Calculated properties

- Ru2In3Pb (Fmmm): DFT-PBEsol (remark: doubtful: the cell and its end members may not have kept one structure) mixing energy relative to RuIn2 and RuPb2 in the P4/mmm structure 17.97 meV atom⁻¹